Simulation summary

surface of H3C–Si–CH2–Si(NH)(O)–F dimers strained by +1.5% by PBE → strain plus steric repulsion energy 1.24 eV per dimer, ionisation energy 4.61 eV
(11-20)-oriented HgMo6S8 Chevrel phase surface by r2SCAN → electron work function 5.32 eV
(001)-oriented CsSc5AlTe2 surface (#123), differently terminated by PBE → E_surf 0.38 J/m²
GdOI (Pmmn) by r2SCAN+rVV10 → atomic volume 27.5 A^3/atom
LiNiP (P4/nmm) by r2SCAN+rVV10 → net magnetic moment μ 0.00 μB/atom
Ca2MgH6 (#164) by r2SCAN → atomic volume 10.3 A^3/atom
HgPd3Te2 (#164) by r2SCAN+rVV10 → crystal density 9.71 g/cc, energy relative to competing phases 158 meV atom⁻¹, atomization energy per atom 3.37 eV atom⁻¹, total density of states (TDOS) at EF 0.44 per eV per atom
LuSnSbO6 (P21/c) by HSE06 → calculated smallest direct band-gap energy Eg,dir 3.17 eV
Y2BrF5 (#14) by r2SCAN → bulk modulus 38 GPa
AlO(OH) (aluminum oxide hydroxide) (#36) by r2SCAN+rVV10 → calculated E_gap 6.16 eV
(10-12)-oriented Ta5Ga3 surface (#193) by r2SCAN → E_surf 1.98 J/m²
SrBe3O4 (P-62c) by DD-r2SCANH with spin-orbit coupling → offset of the lowest direct gap above the band gap computed with DD-r²SCANH 0.00 eV
FeRu3Si4 (#123) by r2SCAN → atomic volume 11.9 A^3/atom
Si: the Si(001) surface with 1 Ga and 3 H added, structure 86a3ac by PBEsol → total energy change from the initial state 0.09 eV
(210)-oriented TiNiGe surface (#62) by learned potential, on a structure that it relaxed and DFT didn't → adsorption energy of atomic hydrogen with the structure optimized and evaluated by a machine-learning potential -0.88 eV, CO adsorption energy from relaxation with a machine-learned potential -1.62 eV, hydrogen adsorption energy minus CO adsorption energy, relaxed and evaluated with a machine-learning interatomic potential 0.74 eV
BPSe2S2 (#1), Be replacing B (Be_B) by the study of a defect (r2SCAN+rVV10, against HSE06's band edges, with one trapped carrier's self-interaction removed) → defect formation energy E_f (EF at midgap, most favorable chemical potentials) 0.32 eV
NaHf2ZrN4 (#160) by r2SCAN+rVV10 → atomic volume 12.3 A^3/atom
Hf6Hg4C5 (#166) by r2SCAN → elongation ratio of the Wulff shape 1, energy of formation of a 5 nm nanocrystal -0.596 eV atom⁻¹
NiSe2 (P-1), (1-10) surface, no spin by r2SCAN+rVV10 → E_surf 0.55 J/m²
ZnTe–ZnSe alloy (10% ZnSe) doped with Li to 10^20.6 cm⁻³ and grown at 1000 °C at anion share 1 by r2SCAN (remark: in holes, at the solubility limit) → log₁₀(doping limit/cm⁻³) 20.49
Al3BC3 (#194) by G₀W₀@r2SCAN → calculated Eg (G0W0) 3.08 eV
(0001)-oriented LaYRu4 surface (#164) by PBE → electron work function 2.38 eV
ScAlCO (P63mc) by HSE06 → calculated smallest direct band-gap energy Eg,dir 3.46 eV
Lu5Rh3 (#193) by PBE → atomic volume 22.0 A^3/atom